DFT results

Within r2SCAN+rVV10//rev-vdW-DF2, the decomposition of *HCOOH to *HCO and *OH on CO-modified Rh(211) (CO coverage 9.4 nm⁻²) (1.07 nm² cell) (remark: not checked against measurements; the slab's lower magnetic state isn't used) is found to have a reaction energy at infinite separation of the adsorbed species of 0.33 eV.
Within RPBE//r2SCAN+rVV10, the reaction O-H* + O-TiBr3* → (O)2TiBr2* + HBr (later ligand exchange; following O-H* + TiBr4 → O-TiBr3* + HBr; the grafted Ti is bonded to one O and one OH of the surface) on amorphous SiO<sub>2</sub> with 4.1×10¹⁴ OH/cm² (1.45 nm² cell) (remark: not checked against measurements; one patch of a glass that a learned potential made) is found to have an E<sub>rxn</sub> to fully separated products of -0.06 eV, a reaction energy, final state = products on the surface before desorption of -0.01 eV and a desorption energy of the volatile product of -0.05 eV.
Within r2SCAN on r2SCAN+rVV10 geometries, the reaction Ga-O + H2O → Ga-OH + H-O of one molecule with one Ga-O bond in amorphous InGaZnO<sub>4</sub> network (mean over 3 typical bonds) (remark: the same calculation in r2SCAN+rVV10 missed its lab check on reaction energies; a learned potential made the glass; the search is unsure in glasses with a metal; many such bonds gave no path; at some sites the attacked bond doesn't fully break; at some sites it includes a lasting rearrangement of the glass) is found to have an overall reaction energy from the free gas molecule and guest-free glass to the product (negative if downhill) of 0.76 eV.
Within optB88-vdW//rev-vdW-DF2, the surface reaction SiH<sub>2</sub>(CH<sub>3</sub>)<sub>2</sub>_ads → SiH<sub>2</sub>CH<sub>3</sub>_ads + CH<sub>3</sub>_ads over W(110) (remark: not checked against measurements) is found to have a reaction energy at infinite separation of the adsorbed species of -0.52 eV.
Within RPBE//rev-vdW-DF2, the reaction CH3CHO* → CH3CO* + H* on Pt(111) (remark: not checked against measurements) is found to have a reaction energy at infinite separation of the adsorbed species of -0.99 eV.
The reaction O-H* + (O)2Zr(C5H5)(NMe2)* → (O)3Zr(C5H5)* + HNMe2 (later ligand exchange; following O-H* + ZrCp(NMe2)3 → O-Zr(C5H5)(NMe2)2* + HNMe2 and then O-H* + O-Zr(C5H5)(NMe2)2* → (O)2Zr(C5H5)(NMe2)* + HNMe2; the grafted Zr is bonded to three O of the surface) on hydroxylated monoclinic HfO2(001), with 7.6 bridging OH per nm² (1.06 nm² cell) was studied in r2SCAN+rVV10 (remark: not checked against measurements), where its energy of the separated products relative to the initial state equals 1.90 eV, its reaction energy at the most stable site found, to the separated products equals 0.71 eV, its ΔE to the adsorbed products (before desorption) equals 0.60 eV and its energy of desorption of the volatile reaction product equals 1.30 eV.
Within optB88-vdW//rev-vdW-DF2, the reaction MoH2Cp2* → MoHCp2* + H* on Mo(110) (remark: this method puts whole depositions too far uphill; an adsorbate's ring lies on the surface, and has nearly left its metal) is found to have a reaction energy at infinite separation of the adsorbed species of -0.19 eV.
Al(C<sub>2</sub>H<sub>5</sub>)<sub>2</sub>* + CuCl* → Al(C<sub>2</sub>H<sub>5</sub>)<sub>2</sub>Cl* + Cu* over the Al/Cu-terminated (101) face of theta-CuAl<sub>2</sub> was studied in rev-vdW-DF2 (remark: this method puts whole depositions too far uphill), where its reaction energy at infinite separation of the adsorbed species equals -0.32 eV.
Within optB88-vdW//rev-vdW-DF2, the reaction CH3CH2CH2N(CH3)CH3* → CH3CHCH2N(CH3)CH3* + H* on Ni/Si-terminated NiSi(010) (axes b < a < c) (remark: not checked against measurements) is found to have a reaction energy at infinite separation of the adsorbed species of -0.60 eV.
The reaction Si-O + H2S → Si-SH + H-O of one molecule with one Si-O bond in OSG network (SiCOH) of composition Si<sub>30</sub>C<sub>10</sub>O<sub>55</sub>H<sub>30</sub> with a third as many CH3 groups as silicon atoms (mean over 3 typical bonds) was studied in PBE0-D3(BJ) on r2SCAN+rVV10 geometries (remark: the same calculation in r2SCAN+rVV10 missed its lab check on reaction energies; the glass is a bond-switching model; at some sites the attacked bond doesn't fully break), where its overall reaction energy from the free gas molecule and guest-free glass to the product (negative if downhill) equals 1.27 eV.
Within rev-vdW-DF2 on r2SCAN+rVV10 geometries, the reaction Si-O + CH3OH → Si-OCH3 + H-O of one molecule with one Si-O bond in amorphous Zn<sub>2</sub>SiO<sub>4</sub> network (at one 1.66 Å bond picked as typical, with the attacked Si bonded to 4 O, and the leaving O to 2 Si and 1 Zn at angles of 120° and 121° to the bond) (remark: the same calculation in r2SCAN+rVV10 missed its lab check on reaction energies; a learned potential made the glass; other bonds change too; the search is unsure in glasses with a metal; includes a lasting rearrangement of the glass) is found to have an overall reaction energy from the free gas molecule and guest-free glass to the product (negative if downhill) of 2.62 eV.
The reaction Sn (adatom) + Si (top layer) → Sn (top layer) + Si (adatom) (an adatom's exchange into the top layer) on clean Si<sub>0.75</sub>Ge<sub>0.25</sub>(001)-(2×1) with a<sub>in</sub>-plane = a_Si (ε = −1.0%) (2.36 nm² cell) was studied in RPBE//r2SCAN+rVV10 (remark: not checked against measurements; one random arrangement of the alloy), where its reaction energy, E(products) − E(reactants) equals 0.25 eV.
Within rev-vdW-DF2, the reaction SiCH3* + H* → CH4* + Si* on Mo/Si-terminated tetragonal MoSi2(110) (remark: not checked against measurements) is found to have a reaction energy at infinite separation of the adsorbed species of 0.01 eV.
Within RPBE//rev-vdW-DF2, the reaction TiCpCl2* → TiCpCl* + Cl* on Si/Ti-terminated C54-TiSi2(131) (axes a < b < c) (remark: this method puts whole depositions too far uphill) is found to have a reaction energy at infinite separation of the adsorbed species of -0.25 eV.
Within r2SCAN+rVV10//rev-vdW-DF2, decomposition of Al(CH<sub>3</sub>)<sub>2</sub>ClF* to Al(CH<sub>3</sub>)ClF* + CH<sub>3</sub>* on D0₂₃-structured (I4/mmm) ZrAl<sub>3</sub>(110) with Al termination (remark: this method puts whole depositions too far uphill) is found to have a reaction energy at infinite separation of the adsorbed species of -0.19 eV.
Within RPBE//r2SCAN+rVV10, the etch step *AlF + *O + HF(g) + H2O(g) → *AlF-F + *O-H + H2O(g), where F is shared with Al (HF splitting its H-F bond over AlF and O, with H2O as the proton's relay) on fluorinated (1-102) surface of α-Al<sub>2</sub>O<sub>3</sub>, with terminal and bridging F at 8.2 and 8.2 nm⁻² respectively (at a site with one Al that starts bonded to O at 1.83, O at 1.85, O at 1.88, O at 1.94, O at 2.00 and F at 1.93 Å, 1.22 nm² cell) (remark: not checked against measurements; other bonds change too; the surface is metastable, as it has a lower form) is found to have a ΔE (separated reactants → separated products) of 0.80 eV and a reaction energy ΔE at the most favourable site found (isolated reactants to isolated products) of -0.23 eV.